We ran DFT-r2SCAN on InAu₂AgBa (I4̄m2) and found that its plasma energy ħω_p is 4.89 eV, its RMS Fermi velocity is 8.21 ×10⁵ m/s, its ρ·λ is 17.3 ×10⁻¹⁶ Ω m², its lowest free-carrier plasma energy is 4.33 eV, its ωp,max is 5.15 eV and its ρ × λ (best axis) is 15.6 ×10⁻¹⁶ Ω m².
When Ag₂RuLa₄ (C2/m) is calculated with DFT-r2SCAN, the elastic constant C11 is 56.9 GPa, the elastic constant C12 is 48.4 GPa, the elastic constant C13 is 25.7 GPa, the elastic constant C22 is 70.8 GPa, the elastic constant C23 is 44.7 GPa and the elastic constant C33 is 43.8 GPa.